First-principles data

Mg2NiBr6 in C2/m, tellurium at the bromine position (next to 2 Mg and 1 Ni), 1 in 18 by r²SCAN (remark: doubtful: it includes the strain energy of another functional's geometry) → ΔE_sub 2.78 eV
pilsenite (Bi4Te3), gold at the bismuth position (6-fold site), 1 in 16 by AM05 → ΔE_sub 1.03 eV
W3CrB4 in P1, Ga substituting for B (site 4 of 4), 1 in 16 by LDA (remark: doubtful: it includes the strain energy of another functional's geometry) → ΔE_sub 2.69 eV
In2Al2N3P in Pm, As substituting for N (site 1 of 3), 1 in 12 by PET-OMat-S (machine-learned potential) → ΔE_sub 0.16 eV
HgZn3S4 in P-43m, In substituting for Hg, 1 in 4 by SevenNet-l3i5 (machine-learned potential) → ΔE_sub -0.81 eV
Mg2Sc3Hf in P4/mmm, copper at the magnesium position, 1 in 8 by LDA (remark: doubtful: it includes the strain energy of another functional's geometry) → ΔE_sub 0.25 eV
PbSnO3 in R-3, antimony at the tin position, 1 in 8 by LDA (remark: doubtful: it includes the strain energy of another functional's geometry) → ΔE_sub 2.30 eV
HfRhPtAl in I-4m2, gallium at the aluminum position, 1 in 8 by BLYP (remark: doubtful: it includes the strain energy of another functional's geometry) → ΔE_sub 0.71 eV
Sr2SnO4 in P4_2/ncm, rhenium at the tin position, 1 in 4 by GGA-PBEsol → ΔE_sub 1.60 eV
Mg3Gd in Fm-3m, Ca substituting for Gd, 1 in 8 by GGA-PBEsol (remark: not the ground state) → ΔE_sub 0.02 eV
YAu2Ga2 in I4/mmm, zinc at the gallium position, 1 in 10 by HSE (remark: doubtful: it includes the strain energy of another functional's geometry) → ΔE_sub 0.19 eV
rock-salt TaC, magnesium at the tantalum position, 1 in 16 by HSE (remark: doubtful) → ΔE_sub 1.96 eV
Sn5Ge3O8 in Pmm2, lead at the tin position (site 4 of 5), 1 in 10 by HSE (remark: doubtful: it includes the strain energy of another functional's geometry) → ΔE_sub 0.29 eV
SrLa2Sn2 in P4/mbm, lead at the tin position, 1 in 12 by r²SCAN+rVV10 → ΔE_sub 0.20 eV
Ga3Al2As3Sb2 in Cm, silicon at the arsenic position (next to 1 Al and 3 Ga), 1 in 9 by GGA-PBEsol (remark: doubtful) → ΔE_sub 1.18 eV
FrRbMnF5 in Pmmm, iron at the manganese position, 1 in 4 by GGA-PBEsol → ΔE_sub 1.14 eV